{"compound": "gadolinium yttrium gallium oxide GdY3Ga4O12", "space_group": "Pm, #6", "method": "SevenNet-0 (machine-learned potential)", "lowest optical phonon at the zone centre (negative if imaginary) [cm⁻¹]": 81.75}